{"formula": "non-crystalline InGaZnO4", "case": "Zn atom (neighbours O at 1.97, 2.05 and 2.18 Å; H at 1.72 and 1.77 Å; nearest metal Zn at 2.69 Å; 1.7 Å from the defect) at an O vacancy holding two H (charge 0; as two H on metals; the missing O was bonded to 1 Ga and 3 Zn; nearest metals Zn at 1.7 Å, Zn at 1.9 Å, Zn at 2.5 Å, Ga at 3.1 Å and In at 3.4 Å)", "xc": "LAK on r²SCAN geometries", "remark": "such values missed their lab check; a learned potential made the glass; the sign means little, as η is near 1", "⁶⁷Zn quadrupole coupling constant (C_Q) [MHz]": -11.3, "asymmetry parameter η of the electric field gradient tensor": 0.98}